Compound	Case	Method	Remark	Result
thermal ALD of CuAl2 on Al-terminated θ-CuAl2(001) from [CuI]3, then AlI3, then H2	doses: 10 Pa for 2 s then 100 Pa for 10 s then 100 Pa for 10 s, with 5 s purges	a mean-field microkinetic model on optB88-vdW//rev-vdW-DF2 (worse than guessing on published processes)	this model missed its lab check; growth from the precursor alone may be false; saturation is unsure, as dense layers rebuild the surface; no growth of CuAl2; that may be false, as this functional puts deposition too far uphill	net Al growth per cycle at 100 °C 0.00 atoms/nm²; net Cu growth per cycle at 100 °C 0.049 atoms/nm²
thermal ALD of TiAl on Al-terminated γ-TiAl(110) from Ti(N(CH3)2)3Cp, then Al(CH3)3, then H2	doses: 10 Pa for 2 s then 100 Pa for 10 s then 100 Pa for 10 s, with 5 s purges	a mean-field microkinetic model on rev-vdW-DF2 (worse than guessing on published processes)	this model missed its lab check; the model has no sink for the precursor's carbon, so any that stays limits growth; no growth of TiAl, with solid C favoured; that may be false, as this functional puts deposition too far uphill; not yet steady	net Al growth per cycle at 400 °C 0.35 atoms/nm²; net Ti growth per cycle at 400 °C 0.00 atoms/nm²